cadmium mercury zinc sulfide (Cd2Hg3ZnS6) (space group P3m1), Cd_Zn^0, 48-atom cell, from the pure elements
functional: PET-OMAD-S (machine-learned potential)
ΔEf: 0.1 eV